Calculated properties

## Ba3Ir(CN)3 [P63/m]
r2SCAN results
per-atom electron population of the occupied N(2p) states: 4.0
N 2p-band center vs. VBM (occupied states): -5.23 eV

## MgIn4Bi2 [Cmmm]
r2SCAN+rVV10 results
per-atom electron population of the occupied In(5s) states: 1.3
occupied In 5s band center relative to the Fermi level: -4.90 eV
per-atom electron population of the occupied In(5p) states: 1.9
per-atom electron population of the occupied Bi(6s) states: 1.8
occupied Bi 6s band center relative to the Fermi level: -10.67 eV
per-atom electron population of the occupied Bi(6p) states: 3.3

## Pd₂Ag₂Bi [#12]
r2SCAN results
per-atom electron population of the occupied Bi(6p) states: 3.3
occupied Bi 6p band center relative to the Fermi level: -4.02 eV

## La₅NiIn₂ [#55]
r2SCAN results
per-atom electron population of the occupied In(5s) states: 1.2
occupied In 5s band center relative to the Fermi level: -5.18 eV
per-atom electron population of the occupied In(5p) states: 2.2
occupied In 5p band center relative to the Fermi level: -1.07 eV

## Ag₆ReF₁₂ [#148]
r2SCAN results
per-atom electron population of the occupied Ag(4d) states: 9.8
occupied Ag 4d band center relative to the Fermi level: -1.64 eV
per-atom electron population of the occupied Re(5d) states: 4.1
occupied Re 5d band center relative to the Fermi level: -4.62 eV
per-atom electron population of the occupied F(2p) states: 5.6
occupied F 2p band center relative to the Fermi level: -4.83 eV

## B4P2Br4 [P21/c]
r2SCAN+rVV10 results
per-atom electron population of the occupied B(2p) states: 2.3
per-atom electron population of the occupied P(3p) states: 2.9
per-atom electron population of the occupied Br(4p) states: 5.2
Br 4p-band center vs. VBM (occupied states): -2.13 eV

## Ba₅Zn₅In [#187]
r2SCAN results
per-atom electron population of the occupied In(5p) states: 3.6
occupied In 5p band center relative to the Fermi level: -0.62 eV

## Zr₇Ir₂Te₂ [#44]
r2SCAN results
per-atom electron population of the occupied Te(5p) states: 4.4
occupied Te 5p band center relative to the Fermi level: -4.70 eV